Simulation summary

formula & case & functional & remark & result \\
\hline
HCOOH adsorbed on Mo(110) precovered with 2.3 acac per nm² & 1.75 nm² cell, acac: acetylacetonate & r²SCAN+rVV10//rev-vdW-DF2 & the same calculation in rev-vdW-DF2 missed its lab check on clean surfaces; the layer has a lower arrangement that the search missed & adsorption energy E$_{ads}$ (negative = bound) -1.44 eV \\
Si–N bond cleavage in the silicon oxynitride cluster model Si(OSiH$_3$)(NH$_2$)$_2$-NHSiH$_3$ by H$_2$PO$_4$⁻ in aqueous solution & explicit solvation by 3 further H2O, 1 mol dm⁻³ etchant, by an associative mechanism & B3LYP-D4/C-PCM & this method missed its lab check; ωB97M-V's Si-N barriers are far below those from measured etch rates & increase in Gibbs energy at 25 °C across the pair of points setting the barrier in ωB97M-V 27.7 kJ/mol \\